Computed values

When an unsupported (110) film with a thickness of 0.23 nm, made of Nb (Im3̄m) (1 atom thick, at 300 K, current in the [001] direction) is calculated with RPBE on rescaled r²SCAN geometries (remark: not checked against measurements), the width-normalised ballistic conductance for a chemical potential shift of -0.2 eV is 7.48 G₀/nm, the width-normalised ballistic conductance for a chemical potential shift of -0.1 eV is 7.70 G₀/nm, the width-normalised ballistic conductance for a chemical potential shift of +0.1 eV is 8.56 G₀/nm and the width-normalised ballistic conductance for a chemical potential shift of +0.2 eV is 8.79 G₀/nm.
We ran r²SCAN on r²SCAN+rVV10 geometries on a Pca2_1 ZrO₂ (111) slab in vacuum (2 cation layers) ([001] polar axis, adsorbate-free, equilibrium in-plane lattice, areas and face polarity taken before relaxation) (remark: not checked against measurements; the film left that phase as it relaxed, and what it became depends on the search) and found that its slab energy in excess of the bulk crystal divided by the total area of both surfaces is 0.908 J/m^2, its E − E(bulk monoclinic P21/c) is 698.0 meV per cation and its vacuum level on the side the polarization points toward minus that on the opposite side is -0.35 eV.